Cs2Cd3ScF12 (space group R-3m, rhombohedral) | r2SCAN | average QTAIM atomic volume of Cs: 42.0 Å³ | average QTAIM atomic volume of Cd: 13.7 Å³ | average QTAIM atomic volume of Sc: 8.0 Å³ | average QTAIM atomic volume of F: 16.9 Å³
Mg2IrP (space group Amm2, orthorhombic) | r2SCAN | average QTAIM atomic volume of Mg: 6.2 Å³ | average QTAIM atomic volume of Ir: 32.5 Å³ | average QTAIM atomic volume of P: 24.6 Å³
Y2PdZn16 (space group R3m) | r2SCAN | average QTAIM atomic volume of Y: 16.3 Å³ | average QTAIM atomic volume of Pd: 18.8 Å³ | average QTAIM atomic volume of Zn: 15.1 Å³
Sr2RhCu3As4 (space group P-4m2, tetragonal) | r2SCAN | average QTAIM atomic volume of Sr: 17.8 Å³ | average QTAIM atomic volume of Rh: 19.8 Å³ | average QTAIM atomic volume of Cu: 14.3 Å³ | average QTAIM atomic volume of As: 22.2 Å³
SrNiGa3 (space group Cmcm, orthorhombic) | r2SCAN | average QTAIM atomic volume of Sr: 18.0 Å³ | average QTAIM atomic volume of Ni: 17.5 Å³ | average QTAIM atomic volume of Ga: 19.7 Å³
Ca8Sb4H2O (space group I4/mmm, tetragonal) | r2SCAN | average QTAIM atomic volume of Ca: 14.6 Å³ | average QTAIM atomic volume of Sb: 52.0 Å³ | average QTAIM atomic volume of O: 16.4 Å³ | average QTAIM atomic volume of H: 10.8 Å³
YNi6Si6 (space group P-4b2, tetragonal) | r2SCAN | average QTAIM atomic volume of Y: 14.3 Å³ | average QTAIM atomic volume of Ni: 12.5 Å³ | average QTAIM atomic volume of Si: 12.3 Å³
Sr3SbSe4 (space group I4/mmm, tetragonal) | r2SCAN+rVV10 | average QTAIM atomic volume of Sr: 19.3 Å³ | average QTAIM atomic volume of Sb: 28.5 Å³ | average QTAIM atomic volume of Se: 37.4 Å³
LiGaGeO4 (space group R-3, rhombohedral) | r2SCAN | average QTAIM atomic volume of Li: 3.0 Å³ | average QTAIM atomic volume of Ga: 8.9 Å³ | average QTAIM atomic volume of Ge: 7.8 Å³ | average QTAIM atomic volume of O: 16.3 Å³
Mg2AgGa5 (space group I4/mmm, tetragonal) | r2SCAN | average QTAIM atomic volume of Mg: 6.7 Å³ | average QTAIM atomic volume of Ag: 21.9 Å³ | average QTAIM atomic volume of Ga: 22.4 Å³
UCo3 (space group R-3m, rhombohedral) | r2SCAN | average QTAIM atomic volume of U: 18.8 Å³ | average QTAIM atomic volume of Co: 12.1 Å³
ScHf5Co6 (space group Immm) | r2SCAN | average QTAIM atomic volume of Sc: 10.5 Å³ | average QTAIM atomic volume of Hf: 14.2 Å³ | average QTAIM atomic volume of Co: 18.1 Å³